formula & symmetry & case & theory & remark & result \\
\hline
wurtzite aluminium nitride & - & pair made of a vacancy on the aluminum sublattice and scandium incorporated on the aluminum sublattice, M$_{tot}$ = 2 μ_B at q = +1, M$_{tot}$ = 3 μ_B at q = 0, metastable state at q = 0 & DFT (r2SCAN) & the spin is unsure; may be a broken-symmetry spin state; the pair isn't bound at some charges; such values missed their lab check & structural relaxation energy of the q = +1 state from the atomic positions of the q = 0 state 0.40 eV; HR factor, q = +1, starting at the q = 0 geometry 6.4; ħω_eff, charge state q = +1, along the +1/0 configuration coordinate 44 meV; structural relaxation energy of the q = 0 state from the atomic positions of the q = +1 state 0.40 eV; HR factor, q = 0, starting at the q = +1 geometry 6.4; ħω_eff, charge state q = 0, along the +1/0 configuration coordinate 44 meV \\
magnesia & Fm$\bar{3}$m & zirconium incorporated on the magnesium sublattice, charge 0, spin 1, about D4h symmetry, nucleus: O with 6 Mg at 2.09 to 2.11 Å, 4.71 Å from the atom with the most spin, mean of 8 alike & hybrid DFT (HSE06) & - & isotropic hyperfine parameter a for ¹⁷O -0.61 MHz; anisotropic part b of the ¹⁷O hyperfine interaction (A∥ = a$_{iso}$ + 2b) -0.14 MHz; ¹⁷O nuclear quadrupole coupling e²Qq/h 0.19 MHz; asymmetry parameter η 0.30; integrated spin magnetization in the atom's Voronoi volume 0.001 electrons \\
tungsten mononitride & Pm$\bar{3}$m & Fe$_{\mathrm{i}}$ migration & DFT (r2SCAN) & - & Bader charge on Fe at the saddle point 0.47 e; magnetic moment of Fe at the transition state 1.47 μ_B; saddle-point relaxation volume 15.7 Å^3; d$_{min}$(Fe-N) at the TS 1.92 Å; d$_{min}$(Fe-W) at the TS 2.13 Å \\
hydroxylated m-HfO$_{2}$($\bar{1}$11) slab with 2.3 singly coordinated and 2.3 bridge-bonded OH groups per nm² of surface & - & N atom (bonded to 2 C and Sn; N-C 1.44 to 1.45 Å, N-Sn 2.08 Å) of intact adsorbed Sn(NMe2)4, adsorbed at an areal density of 0.76/nm² & r²SCAN+rVV10 & at best metastable, as a reacted form is lower & height above the topmost non-hydrogen atom of the adsorbate-free surface 2.5 Å \\
Ni/W(110) (single adatom, 1.5% biaxial compression) & - & - & RPBE & the same calculation in r2SCAN+rVV10 missed its lab check on metal adatoms & adatom adsorption energy E$_{ads}$ (gas-phase atom as zero, negative if bound) -4.343 eV \\
O diffusion along the coincidence interface of Rh(111) with N-terminated WC-type TaN(0001) & - & matched at 16:13 surface cells, rotated by 13.9°, TaN strained by 1.5% and 1.5% & RPBE & the same calculation in r2SCAN missed its lab check; an idealized interface & segregation energy referenced to the solute's lowest-energy site in bulk Rh (negative values favor segregation) -1.51 eV \\
boron nitride & F$\bar{4}$3m & pair made of oxygen incorporated on the nitrogen sublattice and carbon incorporated on the boron sublattice, charge -1, spin 1/2, about Cs symmetry, nucleus: N with 3 B at 1.48 to 1.49 Å, 2.32 Å from the atom with the most spin & DD-PBE0 on HSE06 geometries & - & isotropic ¹⁴N hfcc 31.6 MHz; ¹⁴N anisotropic hyperfine constant b (A∥ = a + 2b) 4.60 MHz; ¹⁴N nuclear quadrupole coupling constant -2.62 MHz; integrated spin magnetization in the atom's Voronoi volume 0.080 electrons \\
the aqueous cleavage of the Si-Ge bond of Si(OH)2-Ge on an edge of a ten-atom cage cut from silicon and capped with H, as on a (100) face, with Si elsewhere (a cluster model of SiGe) by HF & - & 3 further explicit waters, etchant at 1 mol/L, associative path & ωB97M-V/SMD//B3LYP-D4 & this method missed its lab check & G(reactant complex) − G(separated reactants) at 25 °C 17.4 kJ/mol; G$_{rel}$ of the Si–F bond-forming, H-transfer transition state TS1 (25 °C, zero at separated reactants) 52.4 kJ/mol; relative free energy ΔG of the adduct IM1 at 25 °C (separated reactants taken as zero) 45.1 kJ/mol; Gibbs free energy of the second intermediate (bond cleaved, new group on the central atom) relative to the separated reactants at 25 °C 26.5 kJ/mol; Gibbs free energy change at 25 °C from the separated reactants to the third transition state (2 H transfers) 40.2 kJ/mol; Gibbs free energy of the product complex relative to the separated reactants at 25 °C -77.5 kJ/mol \\
interstitial O near the Al$_{2}$O$_{3}$/Ga-terminated GaAs(001) interface & - & 2.4 Å into the GaAs from interface 2, the lower cation-terminated (001) face of GaAs against Al2O3, bonded to 1 As + 1 Ga at charge 0, bonded to 4 Ga at charge -2 & HISS & one site in one model; its depth differs with its charge; the same calculation in HSE06 missed its lab check & effective electron correlation energy, U_eff, of the defect in charge state -1 -3.06 eV \\
perovskite-type BaTiO$_{3}$ in which lead replaces 6 of the barium atoms in 8 formula units & - & single SQS cell, stress σ = 0, SG P4mm, pseudocubic setting with a ≤ b ≤ c & r²SCAN+rVV10 & not checked against measurements & cell parameter a 3.907 Å; unit-cell dimension b 3.907 Å; c lattice parameter 4.147 Å; cell volume per formula unit 63.28 Å^3; average inter-octahedral bond angle at the shared anions 168.7 ° \\
an extra Ba atom in porous organosilicate glass (SiCOH) with two methyl groups to three Si & - & charge 0, mean over cells' lowest sites & r²SCAN+rVV10 on r²SCAN geometries & not checked against measurements; the glass is a bond-switching model & E$_{sol}$ vs. bulk Ba -0.27 eV; E$_{sol}$ vs. isolated Ba atom -2.46 eV \\
trimethylindium adsorbed on clean InAs(110) & - & coverage 0.64 per nm², reacted: split into InC2H6 (on As) and CH3 (on In), 1 In-C bond opened & RPBE-D3//r²SCAN+rVV10 & the same calculation in r2SCAN+rVV10 missed its lab check; other products may be lower & adsorption energy of the reacted state relative to the gas-phase molecule (negative if exothermic) -1.18 eV \\